Computed values

| Compound | Space group | Case | Method | p-type zT_max at 600 K with κ_lat extrapolated from 300 K |
|---|---|---|---|---|
| ordered GeSe0.5S0.5 | Pmc21, No. 26 | temperature: 300 | derived from AMSET without the carriers' screening of phonons (r2SCAN's bands fitted to HSE06's, with spin-orbit coupling), and from the phonons' Boltzmann equation (r2SCAN+rVV10) | 0.27 |